Calculated properties

Q: What does r2SCAN meta-GGA give for NaCuZrTeSe<sub>2</sub> [Cmcm]?
A: The band centre from the Fermi level (filled shells, Te 5p) is -3.36 eV, the electrons per atom (filled shells, Se 4p) is 4.8 and the band centre from the Fermi level (filled shells, Se 4p) is -3.72 eV.

Task: estimate the r2SCAN meta-GGA result for La<sub>2</sub>Y<sub>3</sub>S<sub>4</sub> [C2/m].
Answer: band centre from the Fermi level (filled shells, S 3p) -5.15 eV

Q: What does r²SCAN+rVV10 give for CrTa<sub>2</sub>Se<sub>2</sub>S<sub>4</sub> [R3m]?
A: The band centre from the Fermi level (filled shells, S 3p) is -3.36 eV.

Task: estimate the r2SCAN meta-GGA result for Sc<sub>4</sub>AuC<sub>2</sub>Sb [P-6m2].
Answer: band centre from the Fermi level (filled shells, Sb 5s) -9.67 eV, electrons per atom (filled shells, Sb 5p) 3.6 and band centre from the Fermi level (filled shells, Sb 5p) -3.16 eV

Q: What does r²SCAN+rVV10 give for ordered LaSe<sub>0.5</sub>S<sub>0.5</sub> [P4/mmm]?
A: The band centre from the Fermi level (filled shells, S 3p) is -4.56 eV.

Q: What does r2SCAN meta-GGA give for LaNiRhP2 [P4/nmm]?
A: The band centre from the Fermi level (filled shells, Rh 4d) is -3.37 eV, the electrons per atom (filled shells, P 3p) is 3.5 and the band centre from the Fermi level (filled shells, P 3p) is -4.60 eV.

Q: What does r²SCAN+rVV10 give for Ga2Te3 [Cm]?
A: The band centre from the Fermi level (filled shells, Te 5p) is -2.71 eV.

Q: What does r²SCAN+rVV10 give for indium monotelluride [P6<sub>3</sub>/mmc]?
A: The band centre from the Fermi level (filled shells, Te 5p) is -3.22 eV.

Q: What does r²SCAN+rVV10 give for ZnInBi [F-43m]?
A: The band centre from the Fermi level (filled shells, Bi 6s) is -11.03 eV, the electrons per atom (filled shells, Bi 6p) is 3.5 and the band centre from the Fermi level (filled shells, Bi 6p) is -3.18 eV.

Task: estimate the r²SCAN+rVV10 result for Cs<sub>3</sub>Ga<sub>2</sub>S<sub>4</sub> [C2/c].
Answer: band centre from the Fermi level (filled shells, S 3p) -3.78 eV

Task: estimate the r²SCAN+rVV10 result for FrCoAmSe3 [Cmcm].
Answer: band centre from the Fermi level (filled shells, Se 4p) -2.54 eV

Task: estimate the r²SCAN+U result for Cs5Ce2Cl12 [C2/m].
Answer: band centre from the Fermi level (filled shells, Cl 3p) -1.97 eV

Q: What does r2SCAN meta-GGA give for Ta2V4C3P3 [C2/c]?
A: The band centre from the Fermi level (filled shells, P 3p) is -4.51 eV.

Task: estimate the r²SCAN+rVV10 result for Sn<sub>5</sub>SbSe<sub>4</sub> [I4/m].
Answer: band centre from the Fermi level (filled shells, Sb 5p) -3.03 eV, electrons per atom (filled shells, Se 4p) 4.5 and band centre from the Fermi level (filled shells, Se 4p) -3.32 eV

Q: What does r2SCAN meta-GGA give for Lu<sub>2</sub>Mn<sub>12</sub>P<sub>7</sub> [P-6]?
A: The band centre from the Fermi level (filled shells, P 3p) is -4.89 eV.

Task: estimate the r²SCAN+rVV10 result for InCrTe<sub>2</sub> [R-3m].
Answer: band centre from the Fermi level (filled shells, Te 5s) -11.90 eV, electrons per atom (filled shells, Te 5p) 4.5 and band centre from the Fermi level (filled shells, Te 5p) -3.53 eV

Task: estimate the r²SCAN+rVV10 result for Y<sub>5</sub>SnBi<sub>4</sub> [I4/m].
Answer: band centre from the Fermi level (filled shells, Bi 6s) -10.44 eV, electrons per atom (filled shells, Bi 6p) 3.8 and band centre from the Fermi level (filled shells, Bi 6p) -1.90 eV

Q: What does r²SCAN+rVV10 give for BaPb2Sb2 [R-3m]?
A: The band centre from the Fermi level (filled shells, Sb 5s) is -9.09 eV, the electrons per atom (filled shells, Sb 5p) is 3.9 and the band centre from the Fermi level (filled shells, Sb 5p) is -2.21 eV.

Task: estimate the r²SCAN+rVV10 result for AlTa<sub>4</sub>Te<sub>8</sub> [F-43m].
Answer: band centre from the Fermi level (filled shells, Te 5p) -3.51 eV

Task: estimate the r2SCAN meta-GGA result for Cu3AsS4 [I-42m].
Answer: band centre from the Fermi level (filled shells, S 3p) -4.55 eV

Q: What does r²SCAN+rVV10 give for Rb<sub>3</sub>LiU<sub>2</sub>Se<sub>6</sub> [C2/m]?
A: The band centre from the Fermi level (filled shells, Se 4p) is -2.65 eV.

Q: What does r²SCAN+rVV10 give for Hg3Tl4S2 [C2/m]?
A: The band centre from the Fermi level (filled shells, S 3p) is -2.65 eV.

Task: estimate the r²SCAN+rVV10 result for HfTeSe [P3m1].
Answer: band centre from the Fermi level (filled shells, Se 4p) -3.64 eV

Task: estimate the r²SCAN+rVV10 result for Ba<sub>2</sub>SrLaSe<sub>4</sub> [P2/m].
Answer: band centre from the Fermi level (filled shells, Se 4p) -3.86 eV

Task: estimate the r²SCAN+rVV10 result for NaCl-type thorium monoantimonide.
Answer: band centre from the Fermi level (filled shells, Sb 5p) -3.04 eV

Task: estimate the r²SCAN+U result for Ag<sub>3</sub>NpI<sub>2</sub>Br<sub>6</sub> [C2/m].
Answer: band centre from the Fermi level (filled shells, I 5p) -1.74 eV, electrons per atom (filled shells, Br 4p) 5.3 and band centre from the Fermi level (filled shells, Br 4p) -2.48 eV

Q: What does r²SCAN+rVV10 give for In<sub>10</sub>IrS<sub>10</sub> [Pbam]?
A: The band centre from the Fermi level (filled shells, S 3p) is -3.03 eV.

Task: estimate the r2SCAN meta-GGA result for La<sub>2</sub>Mn<sub>2</sub>C<sub>3</sub> [C2/m].
Answer: band centre from the Fermi level (filled shells, C 2p) -3.37 eV

Task: estimate the r²SCAN+rVV10 result for La<sub>4</sub>BiAs<sub>2</sub>Se [P2/m].
Answer: band centre from the Fermi level (filled shells, Se 4p) -3.93 eV

Task: estimate the r2SCAN meta-GGA result for chalcopyrite copper indium diselenide.
Answer: band centre from the Fermi level (filled shells, Se 4p) -3.72 eV

Task: estimate the r²SCAN+rVV10 result for GeVSe<sub>4</sub> [P2/m].
Answer: band centre from the Fermi level (filled shells, Se 4p) -2.64 eV

Q: What does r²SCAN+rVV10 give for ScPuI<sub>4</sub> [P2/m]?
A: The band centre from the Fermi level (filled shells, I 5p) is -4.60 eV.